* wurtzite GaN (P6_3mc), complex formed by a Mn dopant on a Ga site and a Ca dopant on a Ga site (Mn(Ga)–Ca(Ga)), charge -1, spin 2, about Cs symmetry, nucleus: Ga with 4 N at 1.94 to 1.95 Å, 3.12 Å from the atom with the most spin, mean of 2 alike: DFT-HSE06 (remark: the isotropic part lacks core polarization) gallium-69 hyperfine parameter along the principal axis of weakest coupling 8.21 MHz, ⁶⁹Ga principal hyperfine coupling constant (second largest in magnitude) 8.47 MHz, ⁶⁹Ga A-tensor eigenvalue of largest magnitude 10.4 MHz